Calculated properties

At the r²SCAN+rVV10 level, orthorhombic As7AuIn32P24 (Cmm2) shows a shear modulus μ of 29 GPa and a modulus of elasticity in tension of 76 GPa.
According to DFT (r2SCAN), triclinic Cd15CrN32Si16 (P1) has a density of 5.81 g/cc, an energy relative to competing phases of 44 meV per atom and an atomisation energy per atom of 4.60 eV/atom.